| compound | symmetry | system | theory | remark | result |
|---|---|---|---|---|---|
| tetragonal Ba4Ag8SnBiAs6 | I-42m | - | r²SCAN | - | density 7.416 g/cc; average nearest-neighbor distance ⟨d_NN⟩ 2.851 Å; a-axis lattice constant 6.538 Å; lattice parameter c 22.94 Å; mean nearest-neighbour (NN) distance of bismuth for a coordination number of 4 2.889 Å; mean nearest-neighbour (NN) distance of tin for a coordination number of 4 2.778 Å |
| trigonal Ca2Au2PSb | P3m1 | neutral P vacancy, 24-atom cell, from the pure elements | HSE | doubtful: it includes the strain energy of another functional's geometry | E_form 2.18 eV |
| tetragonal titanium oxide (Ti4O5) | I4/m | Cd on the Ti site, 1 in 16 | LDA | - | average DOS within approximately ±0.4 eV of the Fermi level 0.414 states/eV per atom |
| trigonal Cd7ZnS5Se3 | P3m1 | As on the Se site (site 1 of 3), 1 in 9 | HSE | - | theoretical widest gap in the density of states around E_F 1.167 eV; theoretical energy separation between the highest filled and lowest empty states 0.000 eV |